{"compound": "N_O defect in amorphous InGaZnO4 with a low mass density of 4.75 g cm⁻³", "system": "O site originally coordinated by Ga (1.82 Å) and two In (2.15 and 2.16 Å)", "method": "DD-PBE0", "remark": "a learned potential made the glass; not checked against measurements, and a related check on crystals missed; one site in one model", "transition level (+1/-1) below E_c [eV]": 1.94, "transition level (+1/-1) above E_v [eV]": 2.28}